Simulation summary

LDA run on VCo3 intermetallic (I4/mmm) finished: net spin moment = 0.38 μB/atom